Calculated properties

## InGaZnO$_4$ in a low-density amorphous state at 5.24 g/cm³, In atom (bonded to 6 O; 2.71 Å from the defect) at interstitial H (charge +1; as a hydroxyl; nearest metals Zn at 2.4 Å, Zn at 2.4 Å, In at 2.7 Å, In at 2.7 Å and In at 2.7 Å)
LAK on r2SCAN geometries results
remark: such values missed their lab check, which had only other elements; a learned potential made the glass
¹¹⁵In quadrupolar coupling constant C_Q: -108 MHz